| Compound | System | Method | Remark | Segregation energy from an interstitial site in bulk NiSi2 (negative if bound) (most stable site) [eV] |
|---|---|---|---|---|
| F interstitial at the coincidence-site interface between Si-terminated NiSi2(111) and Ta-terminated WC-type TaN(0001) | one solute atom per 0.88 nm², with TaN strained -1% and -1% to fit a 7:12 surface-cell match at 10.9° rotation | RPBE | not checked against measurements; an idealized interface, with no sites tried inside the TaN | -1.63 |